Compound  Symmetry  System  Method  Remark  Result
*RuF₅ + *Zn → *RuF₄ + *ZnF on Ru(0001)  -  -  optB88-vdW//rev-vdW-DF2  the same calculation in rev-vdW-DF2 missed its lab check; the saddle is only one stage's, and another may be higher; DFT didn't follow the whole path  activation barrier from the separately adsorbed reactants 0.06 eV
ferroelectric t-PbTiO₃(001) (P4mm) between (001)-oriented platinum plates with no voltage across them  -  17 cation planes thick, ending in PbO, fcc Pt strained to fit the film, abrupt single-domain model, with Ca in place of all the outermost cations at its top interface, polarized away from the top interface  r2SCAN+rVV10  the same calculation in HSE06 missed its lab check  electron barrier (interface that the polarization points away from) 1.59 eV; electron barrier (interface that the polarization points toward) 1.02 eV; hole barrier (interface that the polarization points away from) 0.42 eV; hole barrier (interface that the polarization points toward) 1.00 eV
gaseous ZnC7H13NO2, the monomer of Zn4(C6H10NO2)4(Me)4 (C6H10NO2 has SMILES O=C([O-])N1CCCCC1)  -  from the crystal with space group P42/n, 2 formula units per primitive cell  rev-vdW-DF2  -  dipole moment 2.61 D
indium zinc oxide (amorphous, 1 In per 1 Zn)  -  O atom (bonded to 2 In and 2 Zn; 3.50 Å from the defect) at an O vacancy (charge 0; the missing O was bonded to 2 In and 1 Zn; nearest metals In at 1.7 Å, Zn at 2.0 Å, In at 2.2 Å, In at 3.1 Å and Zn at 3.8 Å)  DFT-r2SCAN  not checked against measurements; a learned potential made the glass; with the core hole its sign may differ  initial-state O 1s binding-energy shift (relative to its element's mean in the defect-free film) 0.39 eV; initial-state O 1s binding-energy shift (relative to the same atom without the defect) -0.15 eV
h-BN-like bulk ZnO (layers kept flat) with 25 cat.% Mg filling consecutive basal planes one at a time  -  stress-free, Zn36Mg12O48 cell  r2SCAN+rVV10  -  effective coordination number of Mg 4.8; mean bond length of Mg 2.030 Å; effective coordination number of Zn 4.6; mean bond length of Zn 2.035 Å; effective coordination number of O 4.7; mean bond length of O 2.034 Å
Si3≡Si• dangling bond near the HfO₂/Si(001) interface  -  0.7 Å into the Si from interface 2, the lower (001) face of Si against HfO2, total charge +1, reaction: Si-H + H in a bond of the channel → bare Si + H2  DFT-r2SCAN  one path at one site in one model; the same calculation in HSE06 missed its lab check  forward barrier 0.92 eV; reverse barrier 0.44 eV; reaction energy (final less initial state) 0.47 eV
reaction Si2* → 2 Si* on Si-terminated NiSi2(111)  -  -  harmonic transition-state theory on RPBE//rev-vdW-DF2  -  log10 of the backward rate constant in s⁻¹ (300 °C, per site at unit coverages) 4.9
Rh(CH₂CHCH₂)(CO)₂* → Rh(CH₂CHCH)(CO)₂* + H* on Rh(211)  -  -  r2SCAN+rVV10//rev-vdW-DF2  the same calculation in rev-vdW-DF2 missed its lab check; the slab's lower magnetic state isn't used  activation barrier from the adsorbed reactant 0.40 eV; energy of the transition state relative to the gas-phase reactant -4.50 eV
copper dialuminide (CuAl₂)  No. 140  substrate-free layer, 0.8 nm thick, parallel to the (100) plane, 8 atomic layers, both faces Al-terminated and cut 1.09 Å above the next Al layer, 300 K, current along [010]  DFT-r2SCAN  not checked against measurements  ballistic conductance per width (Fermi level shifted by -0.2 eV) 8.04 G₀/nm; ballistic conductance per width (Fermi level shifted by -0.1 eV) 7.75 G₀/nm; ballistic conductance per width (Fermi level shifted by +0.1 eV) 7.64 G₀/nm; ballistic conductance per width (Fermi level shifted by +0.2 eV) 8.32 G₀/nm
amorphous SiO₂ with 4.1×10¹⁴ OH/cm²  -  reaction O-[C3H9Si]* + MoO2Cl2 → O-MoOCl2(O[C3H9Si])* at a full inhibitor layer of (diethylamino)trimethylsilane (bound by SiMe3(NEt2) + H* → SiC3H9* + C4H11N; 2.8 per nm²), 1.45 nm² cell  HSE06-D3(BJ)//r2SCAN+rVV10  not checked against measurements; one patch of a glass that a learned potential made; the slab has a lower form  transition-state energy (relative to the separated reactants) 0.87 eV; activation barrier (from the adsorbed state) 1.48 eV; reaction energy (from the separated reactants to the adsorbed products) -0.33 eV
ordinary Ga–O bond in the vicinity of the interface of amorphous Al₂O₃ on amorphous InGaZn₄O₇  -  0.3 Å into the amorphous InGaZn4O7 from interface 1, total charge 0, reaction: Ga-O + H2 → Ga-H + H-O  DFT-HSE06  one path at one site in one model; an end point may not be fully relaxed; the products have a lower arrangement; not checked against measurements  energy of the final state relative to the neutral site alone and H2 in the gas 1.83 eV
short-circuited W(110)/Hf₀.₅Zr₀.₅O₂(001)/W(110) capacitor with a polar Pca2_1 film  -  8 cation planes thick, ordered alloy, bcc W strained to fit the film, single domain, polarization counted from cubic fluorite, with Si in place of all the outermost cations at its top interface, polarized toward the top interface  LDA on r2SCAN+rVV10 geometries  the same calculation in HSE06 missed its lab check  electron barrier (interface that the polarization points away from) 1.24 eV; electron barrier (interface that the polarization points toward) 0.96 eV; hole barrier (interface that the polarization points away from) 2.76 eV; hole barrier (interface that the polarization points toward) 3.04 eV
gaseous SiH3(OtBu)  -  name: (tert-butoxy)silane  ωB97M-V without VV10//ωB97X-D3(BJ)  not checked against measurements  mean static electronic polarizability 12.1 Å³
gas-phase reaction Ga(CF3)Cl2 → Ga(CF3)Cl + Cl  -  -  a collision-limit estimate on CCSD(T)//PBE0-D3(BJ)  not checked against measurements  log10 of an upper bound on the high-pressure rate constant in s⁻¹ (200 °C) -28.8; log10 of an upper bound on the high-pressure rate constant in s⁻¹ (300 °C) -20.8; log10 of an upper bound on the high-pressure rate constant in s⁻¹ (400 °C) -15.3
formation of MoO(SiH₃)(OH)Cl₂ from MoO₂Cl₂ and SiH₄ via gas-phase addition  -  -  ωB97X-D3(BJ)  -  activation entropy at 298 K and 1 bar (from separated reactants, singlet path) -140.3 J/(mol K); zero-point contribution to the activation enthalpy (from separated reactants, singlet path) 0.3 kJ/mol
amorphous multicomponent oxide with In, Ga and Zn cations in a mole ratio of 4:2:3  -  O atom (bonded to 3 In and 1 Ga; 2.54 Å from the defect) at an O vacancy holding one H (charge +1; as H on metal; the missing O was bonded to 3 In; nearest metals In at 2.1 Å, In at 2.2 Å, In at 2.4 Å, In at 3.1 Å and In at 3.2 Å)  HSE06 on r2SCAN geometries  such values missed their lab check; a learned potential made the glass  quadrupole coupling C_Q of ¹⁷O -2.21 MHz
NiSi(010) surface step SiI₂(ad) → SiI(ad) + I(ad) (Ni/Si-terminated, cell edges b < a < c)  -  -  harmonic transition-state theory on rev-vdW-DF2  this method missed its lab check on barriers  log10 of the forward rate constant in s⁻¹ (200 °C) 10.7; log10 of the forward rate constant in s⁻¹ (300 °C) 11.1; log10 of the forward rate constant in s⁻¹ (400 °C) 11.3; log10 of the backward rate constant in s⁻¹ (300 °C, per site at unit coverages) 8.6; log10 of the reaction probability per collision from the gas (300 °C) 0.0
a-Si₃N₄ with 4.3 NH₂/nm² and 4.3 NH/nm²  -  reaction N-H* + SiH3Cl → N-SiH3* + HCl, 1.16 nm² cell, gas at 10 Pa  transition-state theory on ωB97M-V//r2SCAN+rVV10  r2SCAN+rVV10 missed its lab check on sticking probabilities; its edge-sharing tetrahedra may be unusually reactive; one patch of a glass that a learned potential made; the adsorbed by-product has given its proton to another atom; the slab has a lower form  log10 of the net rate per site in s⁻¹, ignoring competing reactions (150 °C) 1.2; log10 of the net rate per site in s⁻¹, ignoring competing reactions (250 °C) 1.0; log10 of the net rate per site in s⁻¹, ignoring competing reactions (350 °C) 0.9; log10 of the net rate per site in s⁻¹, ignoring competing reactions (450 °C) 0.8
ZrO₂ with an amorphous structure  -  reaction Zr-O + NH3 → Zr-NH2 + H-O of one molecule with one Zr-O bond, at one 2.02 Å bond picked for a low transition state, with the attacked Zr bonded to 6 O, and the leaving O to 3 Zr at angles of 130° and 132° to the bond, with the molecule beside it, before it reacts  r2SCAN+rVV10  a learned potential made the glass; other bonds change too  Bader charge of the attacked Zr 2.62 e; Bader charge of the leaving O -1.34 e; Bader charge of the molecule's N -1.38 e; Bader charge of the transferred H 0.42 e
single Pt atom on suspended 1H-MoS₂ monolayer with three S-column vacancies surrounding a single ring  -  -  rev-vdW-DF2 on r2SCAN+rVV10 geometries  the same calculation in r2SCAN+rVV10 missed its lab check  binding energy (at its deepest site, against the free atom, positive if bound) 6.38 eV; energy relative to the free atom (at the transition state for passing through) -5.68 eV; energy relative to an adatom on the pristine sheet (at its deepest site) -3.30 eV; energy relative to an adatom on the pristine sheet (at the transition state for passing through) -2.59 eV
InGaZnO4  P2/m  Li on Zn's site next to N on O's site, Ga and Zn ordered in rows, charge +3, spin 1/2, on the O site with 2 Ga and 2 Zn at a mean 1.99 Å, about C1 symmetry, nucleus: Li with 2 O at 1.74 to 1.80 Å, 1 N at 1.86 Å and 1 Ga at 2.59 Å, part of the defect, 1.86 Å from the atom with the most spin  DFT-HSE06  -  net p spin on the atom (in its PAW sphere) 0.005 electrons
CHCCH* → CHC* + CH* on Si-terminated PtSi(011) (b < a < c)  -  -  harmonic transition-state theory on rev-vdW-DF2  this method missed its lab check on barriers  log10 of the forward rate constant in s⁻¹ (200 °C) -17.5; log10 of the forward rate constant in s⁻¹ (300 °C) -11.9; log10 of the forward rate constant in s⁻¹ (400 °C) -8.1
pseudomorphic V on monolayer h-BN  -  -  DFT-PBEsol  the same calculation in r2SCAN+rVV10 missed its lab check on wetting; the program warned about an electronic state  binding energy per atom of the first monolayer against free atoms (positive if bound) 4.69 eV
amorphous Al₂O₃ with 7.2×10¹⁴ OH/cm²  -  reaction O-[C3H9Si]* + Ru(EtCp)2 → O-Ru(EtCp)* + [C3H9Si]EtCp (Ru(EtCp)2 = bis(ethylcyclopentadienyl)ruthenium) at a full inhibitor layer of (dimethylamino)trimethylsilane (bound by SiMe3(NMe2) + H* → SiC3H9* + C2H7N; 2.7 per nm²), 1.11 nm² cell  ωB97M-V//r2SCAN+rVV10  not checked against measurements; one patch of a glass that a learned potential made; the slab has a lower form  reaction energy (from the separated reactants to the adsorbed products) 3.29 eV; reaction energy (from the separated reactants to the separated products) 3.96 eV
cleavage of the Si–Si bond in the Si cluster model SiF₃-SiH₃ by aqueous F⁻  -  3 further explicit waters, etchant at 1 mol/L, associative path  r2SCAN-D4/SMD//B3LYP-D4  this method missed its lab check; no saddle was found, so a constrained structure stands in for it; in ωB97M-V/SMD it lies below a neighboring minimum, so is no barrier from that side  Gibbs energy of the first transition state relative to the separated reactants (Si-F forms, 25 °C) 28.5 kJ/mol
regular O atom (as a self-trapping site) near the interface of amorphous HfO2 on amorphous In3GaZn2O8  -  6.2 Å into the amorphous HfO2 from interface 2, at a site bonded to 2 Hf  DFT-HSE06  one site in one model; this method missed its lab check  effective correlation energy U (charge +1) -0.46 eV
zincblende silicon carbide  -  Sc_C defect, charge +3, Sc relaxed off the site, like an interstitial beside a vacancy, no free-carrier scattering  HSE06 (partly with r2SCAN force constants) + T-matrix and Boltzmann transport  the same calculation in r2SCAN missed its lab check on dopants that give free carriers; the defect's scattering is probably a little low; rough, as it's largely extrapolated to long waves; from a small supercell, whose images affect the defect strongly; rough, as an atom is too loosely held to be harmonic  lattice thermal conductivity at 300 K (1e21 defects/cm³) 33.6 W/(m K)
zincblende boron arsenide  -  P_As defect, neutral, 1e20 defects/cm³  r2SCAN + T-matrix and Boltzmann transport  this method missed its lab check  mean phonon-defect scattering rate from the force-constant change alone (1.5 THz) 0.0018 ns⁻¹; mean phonon-defect scattering rate from the force-constant change alone (2 THz) 0.0068 ns⁻¹; mean phonon-defect scattering rate from the force-constant change alone (3 THz) 0.060 ns⁻¹; mean phonon-defect scattering rate from the force-constant change alone (4 THz) 0.46 ns⁻¹; mean phonon-defect scattering rate from the force-constant change alone (6 THz) 3.4 ns⁻¹; mean phonon-defect scattering rate from the force-constant change alone (8 THz) 1.5 ns⁻¹
single Ir atom adsorbed on Cu(110) at a biaxial strain of −3%  -  -  transition-state theory on r2SCAN+rVV10  not checked against measurements; the adatom is metastable, as it's lower once it enters or rearranges the surface; the adatom is partly embedded, or the surface buckles under it  rate per path of hopping in the second easiest direction (25 °C) 9.1e-32 s⁻¹; rate per path of hopping in the second easiest direction (100 °C) 5.6e-23 s⁻¹; rate per path of hopping in the second easiest direction (250 °C) 5.9e-13 s⁻¹; rate per path of hopping in the second easiest direction (400 °C) 2.1e-07 s⁻¹
elementary step Mo(NH)F* + H* → Mo(NH)* + HF* on β-Mo₂N(001) with mixed Mo/N termination  -  -  r2SCAN+rVV10//rev-vdW-DF2  this method puts whole depositions too far uphill; the program warned about an electronic state  reaction energy (each species adsorbed separately) 2.68 eV
Ir(111)-(2×2)-O (θ = 1/4, fcc sites)  -  reacted H2 (split into 2 × H (on Ir)), coverage 0.98 per nm²  r2SCAN on r2SCAN+rVV10 geometries  other products may be lower  work function with the adsorbate 5.72 eV
aqueous Ge–H oxidation of Ge(OH)₃-H with HO₂⁻ as the oxidizing agent  -  3 further explicit waters, etchant at 1 mol/L, multistep oxidation  LC-ωPBE-D3(BJ)/SMD//B3LYP-D4  this method missed its lab check  Gibbs energy of the reactant complex relative to the separated reactants (25 °C) -0.9 kJ/mol; Gibbs energy of the first transition state relative to the separated reactants (Ge-O forms, 25 °C) 24.5 kJ/mol; Gibbs energy of the intermediate relative to the separated reactants (adduct, 25 °C) 7.0 kJ/mol; Gibbs energy of the second transition state relative to the separated reactants (H-O forms, Ge-H breaks and O-O breaks, 25 °C) 121.3 kJ/mol; Gibbs energy of the product complex relative to the separated reactants (25 °C) -371.6 kJ/mol